Computed values

Compound & Space group & Case & Functional & Remark & Result \\
\hline
LiZr2RhIrCuSn2 & P-4m2 & - & Boltzmann equation in r2SCAN+rVV10 & - & wave-like tunneling fraction of the lattice thermal conductivity at room temperature from the Boltzmann transport equation with r2SCAN 15.12 %; average phonon linewidth-to-frequency ratio at room temperature from the Boltzmann transport equation with r2SCAN 4.56 % \\
Ra$_{4}$ZrTi$_{2}$SnO$_{12}$ & #186 & - & G0W0 from r2SCAN, with spin-orbit coupling where it matters, at 300 K & - & DOS mass of holes m$_{dh}$ from G0W0 quasiparticle bands 3.87 m0 \\
Li$_{5}$AgSb$_{2}$(201) surface & #115 & - & r2SCAN & - & surface energy 0.57 J/m² \\
In$_{7}$GeO$_{12}$ & #148 & - & r2SCAN & - & ρ(300 K) for 8 nm × 8 nm wire from r2SCAN 72.9 uOhm cm \\
ScTaMn3Co & P213 & - & r2SCAN & - & direction-averaged CLTE at room temperature (full QHA with r2SCAN) 10.8 ppm/K; r²SCAN fraction of the positive part of CTE(300 K) compensated by modes with γ$_{i}$ < 0 0.00 %; estimated high-T (∂P/∂T)_V from r2SCAN 3.45 MPa/K \\
VW7 & Im-3m & - & r2SCAN & - & V/N 15.6 Å3/atom \\
Ni$_4$MnMgGe$_2$ & Fd-3m & - & a learned potential, quasi-harmonic to first order, on a structure that the potential relaxed and DFT didn't & - & α$_{c}$ (300 K, MLIP) 17.7 ppm/K \\
Pb2BiAuS4 & Cm & - & HSE06 with spin-orbit coupling & - & overall single-axis fraction of the CBM spin texture (HSE06) 58 %; valley splitting at the valence band maximum (HSE06) 0.000 meV; difference between the minimum direct gap and the fundamental gap (HSE06+SOC) 0.14 eV \\
NdNOF4 & P21/m & - & r2SCANh & - & V/N 13.5 Å3/atom \\
spinel CdIn$_{2}$Se$_{4}$(110) surface & #227 & - & r2SCAN+rVV10 & may be polar & surface energy 0.55 J/m² \\
CaHg$_{2}$Sb$_{2}$ & #141 & - & r2SCAN & - & K$_{0}$ 26 GPa \\
Tl$_{2}$PtSe$_{2}$(120) surface & #55 & - & r2SCAN+rVV10 & - & surface energy 0.51 J/m² \\
Ag$_{3}$SbTe$_{4}$(100) surface & #121 & - & r2SCAN & perhaps lowered by a distortion & surface energy 0.22 J/m² \\
chalcopyrite ZnSiSb$_{2}$ & - & temperature: 600, bands: hse06, carriers: holes, doping: 19 & strained cells' stresses (r2SCAN) & - & P-wave modulus (AMSET input) 104 GPa \\
CaAlON & #156 & - & r2SCAN & - & r2SCAN-calculated ε$_{inf}$ 4.06 \\
KGaAl$_{2}$SnP$_{4}$ & #186 & - & r2SCAN+rVV10 & - & V/N 22.9 Å3/atom \\